DFT results

[PBEsol on HSE06 geometries] GaN, (F_N + F_N) complex, charge +1, spin 1/2, about C1 symmetry, nucleus: Ga with 3 N at 1.97 to 1.99 Å and 1 Ga at 2.51 Å, 3.13 Å from the atom with the most spin (remark: this charge is never the stable one; the isotropic part lacks core polarization): isotropic ⁶⁹Ga hyperfine coupling a = 144 MHz, axial ⁶⁹Ga hyperfine coupling b (A∥ = a + 2b) = 17.7 MHz
[r2SCAN on HSE06 geometries] GaAs, (Ga_As + Zn_Ga) complex, charge 0, spin 1/2, about Cs symmetry, nucleus: Ga with 3 Ga at 2.40 to 2.50 Å, part of the defect and with the most spin (remark: probably depends on the cell's size; the isotropic part lacks core polarization; in a test radical the isotropic part was over 25% off the all-electron value): isotropic ⁶⁹Ga hyperfine coupling a = -149 MHz, axial ⁶⁹Ga hyperfine coupling b (A∥ = a + 2b) = 75.9 MHz
[HSE06 hybrid DFT] β-Ga2O3 (space group C2/m), (Li_Ga + H_i) complex, charge 0, spin 1/2, on the Ga site with 4 O at a mean 1.84 Å, about C1 symmetry, nucleus: Ga with 4 O at 1.82 to 1.89 Å, 1.89 Å from the atom with the most spin (remark: the isotropic part lacks core polarization): isotropic ⁶⁹Ga hyperfine coupling a = -78.9 MHz, axial ⁶⁹Ga hyperfine coupling b (A∥ = a + 2b) = 1.33 MHz
[PBEsol on HSE06 geometries] 4H-SiC (space group P63mc), Ga on Si's site next to interstitial C, 4H polytype, charge 0, spin 1/2, on the quasi-cubic site of Si, about Cs symmetry, nucleus: Ga with 5 C at 1.96 to 2.21 Å, part of the defect, 2.2 Å from the atom with the most spin (remark: the isotropic part lacks core polarization): isotropic ⁶⁹Ga hyperfine coupling a = -4.80 MHz, axial ⁶⁹Ga hyperfine coupling b (A∥ = a + 2b) = -1.32 MHz